Simulation summary

Calculations on IrV2O5 (Pm) with r2SCAN+U yield a volume of 10 Å³/atom.
Calculations on CoFeIn2AlO7 (P63mc) with r2SCAN+U yield a volume of 11 Å³/atom.
Calculations on V4PtGa3 (P-4m2, #115) with GGA-PBEsol yield a volume of 14 Å³/atom.
With r²SCAN, we obtain for CdZn3O4 (I-42m, #121) a volume of 13 Å³/atom.
With r²SCAN, we obtain for TaOsSi (Pnma, #62) a volume of 15 Å³/atom.
With r²SCAN, we obtain for ScIrB (C2/m, #12) (nonmagnetic calculation) a volume of 13 Å³/atom.
With r2SCAN+U, we obtain for V3MoO6 (Ia-3, #206) a volume of 11 Å³/atom.
Calculations on V10Si6B (P-31m, #162) with r²SCAN yield a volume of 12 Å³/atom.
Calculations on Fe5Pd (Cmme, #67) with r²SCAN yield a volume of 12 Å³/atom.
Calculations on Sr2Mg3O5 (C2/m, #12) with r²SCAN yield a volume of 13 Å³/atom.
Calculations on Be2AlO2N (P3m1, #156) with r²SCAN yield a volume of 7 Å³/atom.
Calculations on Co12Rh3Pt (R3m) with r²SCAN yield a volume of 12 Å³/atom.
With r²SCAN, we obtain for Cu2TiO4 (I41/amd, #141) a volume of 11 Å³/atom.
Calculations on KFe3 (R-3m, #166) with r²SCAN yield a volume of 25 Å³/atom.
With r²SCAN, we obtain for Ti4C3N (R-3m) a volume of 10 Å³/atom.
With r2SCAN+rVV10, we obtain for titanium(IV) carbonate (P63/mmc, #194) a volume of 12 Å³/atom.